DFT (r2SCAN) gives a small electron polaron in orthorhombic Ba4PtTi2O10 (space group Cmce) a trapping energy of 0.23 eV, a level below conduction band of 0.75 eV and a distortion energy of 0.52 eV.

r2SCAN+rVV10 gives the (100) surface of Ca2Cu (space group Pnma) (ending in Cu over 2 Ca) a work function of 3.0 eV.